Computed values

We ran revPBE+D3(BJ) on NaInO₂ in R-3m, #166 ([11-20] axis strained by +2%, remaining dimensions unchanged) and found that its electron effective mass is 0.29 m_e.

When ScAlP₂ in P3m1, #156 (keeping the GaAlP₂ lattice) is calculated with MS2, the electron effective mass is 0.72 m_e.

When Sr₂TiSnO₆ in P4mm, #99 (biaxially strained by +2.25% in the (001) plane) is calculated with DFT (PBE), the electron effective mass is 0.53 m_e.

When NaLaPb₂O₆ in I-42m, #121 is calculated with mBJ, the electron effective mass is 0.25 m_e.

When Ga6InN7 in R-3m (at 6 GPa) is calculated with DFT (PBEsol), the electron effective mass is 0.23 m_e.

When NbAsO₅ in P4/nmm, #129 is calculated with RPBE, the electron effective mass is 0.47 m_e.

When BaLa₃P₃S in P-6m2, #187 is calculated with DFT (PBE), the electron effective mass is 1.00 m_e.

We ran DFT (r2SCAN) on La2YLuO6 in Pm (remark: doubtful) and found that its electron effective mass is 0.75 m_e.

We ran DFT (PBEsol) on Ga2PAs in P3m1 (+3% shear strain between [11-20] and [1-100]) and found that its electron effective mass is 0.15 m_e.

We ran DFT (LDA) on CuAlCl₂Br₂ in Cm, #8 and found that its electron effective mass is 0.36 m_e.

When BiVC2 in R3m is calculated with PBE+D3(BJ) (remark: doubtful: the gap is so narrow that the bands may be inverted), the electron effective mass is 0.86 m_e.

We ran r2SCAN+rVV10 on CSi₃O₈ in P3m1, #156 and found that its electron effective mass is 0.59 m_e.